Simulation summary

With r2SCAN+rVV10, we obtain for the reaction Al* + 3 F* + Ga(NMe2)3(g) → Al vacancy + AlF2(NMe2)(g) + GaF(NMe2)2(g) at a top Al atom (originally bonded to 3 F and 3 O) on fluorinated α-Al$_{2}$O$_{3}$(0001) with 10.2×10¹⁴ F/cm² (for a reconstructed variant of the surface, lateral cell area 1.37 nm²) (remark: this method missed its lab check on which materials etch; the starting site has a lower form; the surface has many rebuilt forms, and lower ones may exist) a ΔE$_{overall}$ per atom removed of 4.88 eV. Calculations on an O atom (bonded to 2 In and 1 Ga; 2.78 Å from the defect) at an O vacancy holding one H (charge +1; as H on metal; the missing O was bonded to 2 In, 1 Ga and 1 Zn; nearest metals In at 2.1 Å, In at 2.3 Å, Ga at 2.3 Å, Zn at 3.0 Å and Zn at 3.4 Å) in amorphous multicomponent oxide with In, Ga and Zn cations in a mole ratio of 2:1:3 with DFT-r2SCAN (remark: not checked against measurements; a learned potential made the glass; without the cell's charged background, about 0.2 eV higher per unit of positive charge; with the core hole its sign may differ) yield an initial-state O 1s core-level shift (CLS) from the mean O binding energy in the defect-free film of 0.23 eV and an O 1s binding energy shift in the initial-state approximation, relative to the same atom without the defect of 0.18 eV. Calculations on a dopant–vacancy pair (Fe on Ti, vacancy on O) at the 180° domain wall parallel to (100) in tetragonal BaTiO$_{3}$ (with a and b clamped to SrTiO3, charge +1, defect at (0.5, 0.5, 0.5) and (0.5, 0.5, 0) of the non-polar parent's cell, one defect per 65 Å² of wall) with PBEsol on r2SCAN+rVV10 geometries (remark: not checked against measurements; the defect partly reverses its neighbours; uncorrected for its images' field, which can attract the wall) yield an E$_{bind}$ (defect–wall, positive when attractive) of 0.029 eV and an unsigned energy difference of the defect between the two domains of 0.023 eV. With r2SCAN with HSE06 band edges, we obtain for Sn on C's site in 3C-SiC (F-43m) (with the pure elements as reservoirs) (remark: not converged with the cell's size; not checked against measurements) a defect formation enthalpy with the Fermi energy at midgap of 8.43 eV and a q minimizing the formation energy E$_{f}$(q) at E$_{F}$ = E$_{g}$/2 above the VBM of 1 e. Calculations on an isolated 0.69 nm thick (111) slab of cubic Al (aluminum) (Fm$\bar{3}$m) (slab of 3 atomic layers, ordered Cl adlayer (7.3 atoms/nm²) on the top surface) with PBEsol on rescaled r2SCAN geometries (remark: this method missed its lab check on elements' work functions; partly reconstructed from the ideal cut) yield an electron work function W, mean of the top and bottom sides of 4.40 eV. Calculations on a Ce dopant on a La site in hexagonal lanthanum oxide with DFT-r2SCAN yield a nearest-neighbor Ce-O distance (charge state +1) of 2.29 Å, a cerium displacement from the lattice site in the +1 charge state of 0.01 Å, a nearest-neighbor Ce-O distance (charge state 0) of 2.34 Å and a cerium displacement from the lattice site in the 0 charge state of 0.02 Å. Calculations on the gas-phase dissociative ionization e⁻ + V(iPr)Cl3 → V(iPr)Cl2 + Cl⁺ + 2 e⁻ with PBE0-D3(BJ)//ωB97X-D3(BJ) (remark: not checked against measurements) yield a thermodynamic threshold (T = 0 K) of 16.36 eV. With rev-vdW-DF2//r2SCAN+rVV10, we obtain for the reaction Sc* + 3 F* + 2 Ga(NMe2)3(g) → Sc vacancy + ScF(NMe2)2(g) + 2 GaF(NMe2)2(g) at a top Sc atom (originally bonded to 5 F) on fivefold-coordinated site on ScF$_{3}$(100) (surface unit cell of 1.62 nm²) (remark: r2SCAN+rVV10 missed its lab check on which materials etch; the vacancy's form may be peculiar to r2SCAN+rVV10) a ΔE$_{overall}$ per atom removed of 6.16 eV.